Computed values

[DFT (r2SCAN)] LaMg2AuSn (I4mm): plasma frequency along the a axis = 3.8 eV, plasma energy along the c axis = 2.7 eV
[DFT (r2SCAN)] TiAl3-type NbGa3: Drude plasma frequency = 2.1 eV, root mean square electron velocity on the Fermi surface = 0.41 ×10⁶ m/s, electronic density of states N(EF) for both spin directions = 0.16 per eV per atom, dimensionless electron–phonon coupling (EPC) strength λ = 0.11, electron-phonon coupling parameter for transport = 0.11, λtr-weighted median phonon energy = 24 meV